DFT results

orthorhombic Rb2Hg3S4 (space group Ibam, #72)
functional: r²SCAN+rVV10
crystal density: 6.10 g cm⁻³
energy relative to competing phases: -52 meV per atom
atomization energy per atom: 2.51 eV/atom

Hf3TaIr2Ge2 (space group Amm2)
functional: PBE
magnetic moment: 0.00 μB per atom